DFT-r2SCAN run on cubic rubidium auride (Fm-3m, No. 225) finished: theoretical band gap Eg = 2.50 eV